First-principles data

According to r2SCAN+rVV10, PH3 adsorbed on α-cristobalite SiO2(101) with 4.9 NH2 per nm² (non-dissociative adsorption, θ = 0.61 nm⁻²) (remark: the surface is metastable, as it has a lower form) has a shortest nonbonded distance from adsorbate P to surface H of 2.73 Å and a largest change in P-H bond length on adsorption of -0.005 Å.